Computed values

r²SCAN-D4//ωB97X-D3(BJ) predicts that the gas-phase dissociative electron attachment e⁻ + YEt2(OH) → YEt(OH)⁻ + C2H5 (remark: not checked against measurements) has a thermochemical threshold at 0 K of 1.83 eV.